α-quartz SiO2, nearest-neighbor C_O–Cu_i pair, charge 0, spin 1/2, about C1 symmetry, nucleus: O with 2 Si at 1.61 to 1.63 Å, 3.71 Å from the atom with the most spin by HSE06 => net p-electron spin within the atom's projector augmented-wave sphere 0.003 electrons
monoclinic HfO2 (space group P2_1/c, #14), N_O, charge 0, spin 1/2, on the O site with 3 Hf at a mean 2.08 Å, about C1 symmetry, nucleus: O with 4 Hf at 2.14 to 2.26 Å, 2.95 Å from the atom with the most spin by HSE06 (remark: this charge is never the stable one) => net p-electron spin within the atom's projector augmented-wave sphere 0.011 electrons
beta-Si3N4 (space group P6_3/m, #176), nearest-neighbor Ge_Si–V_Si pair, charge -1, spin 1/2, about C1 symmetry, nucleus: N with 3 Si at 1.74 to 1.75 Å, 2.6 Å from the atom with the most spin by HSE06 => net p-electron spin within the atom's projector augmented-wave sphere 0.065 electrons